Formula; Symmetry; Case; Functional; Near-Fermi-level density of states (DOS, window half-width ≈ 0.2 eV) [states/eV per atom]; Energy difference ΔE with respect to the unstrained lattice [meV per atom]; Direction-averaged in-plane stress σ_ip (positive for tension) [GPa]
Ti2I5Br; Amm2; +1% biaxial strain in the (001) plane; LDA; 0.969; 1.609; 0.584